amorphous gallium-germanium-tellurium-selenium (6 at.% Ga, 5 at.% Ge, 78 at.% Te and 11 at.% Se) by r2SCAN with HSE06's shift (remark: a learned potential made the glass) => RI at 1550 nm 4.543